Computed values

crystal & space group & case & functional & remark & result \\
\hline
theta-alumina & - & hafnium incorporated on the aluminum sublattice adjacent to a vacant oxygen site, charge 0, spin 1/2, on the Al site with 6 O at a mean 1.93 Å and the O site with 3 Al at a mean 1.79 Å, about Cs symmetry, nucleus: O with 2 Al at 1.75 to 1.89 Å and 1 Hf at 2.07 Å, 2.07 Å from the atom with the most spin, mean of 2 alike & DD-PBE0 on HSE06 geometries & - & ¹⁷O isotropic hyperfine coupling constant -2.52 MHz; ¹⁷O dipolar hyperfine coupling T (A∥ = a$_{iso}$ + 2T) -4.90 MHz; atomic spin population (Voronoi partitioning) 0.042 electrons \\
monoclinic HfO2 & P21/c & La on Hf's site next to Zr on Hf's site, charge +2, spin 3/2, about C1 symmetry, nucleus: O with 1 Zr at 2.05 Å, 1 Hf at 2.22 Å, 1 O at 2.31 Å and 1 La at 2.36 Å, 5.96 Å from the atom with the most spin & DD-PBE0 on HSE06 geometries & - & ¹⁷O isotropic hyperfine coupling constant -19.8 MHz; ¹⁷O dipolar hyperfine coupling T (A∥ = a$_{iso}$ + 2T) -26.6 MHz; ¹⁷O C$_Q$ -8.94 MHz; atomic spin population (Voronoi partitioning) 0.511 electrons \\
monoclinic zirconia & - & titanium incorporated on the zirconium sublattice adjacent to yttrium incorporated on the zirconium sublattice, charge 0, spin 1/2, about C1 symmetry, nucleus: O with 1 Ti at 2.07 Å and 3 Zr at 2.19 to 2.48 Å, 2.66 Å from the atom with the most spin & hybrid DFT (HSE06) & a lower, rearranged state exists & ¹⁷O isotropic hyperfine coupling constant -4.61 MHz; ¹⁷O dipolar hyperfine coupling T (A∥ = a$_{iso}$ + 2T) -4.40 MHz; ¹⁷O C$_Q$ -0.98 MHz; EFG asymmetry (V$_{xx}$ − V$_{yy}$)/V$_{zz}$ 0.82; atomic spin population (Voronoi partitioning) 0.023 electrons; local s-channel spin population (PAW-sphere projection) 0.001 electrons \\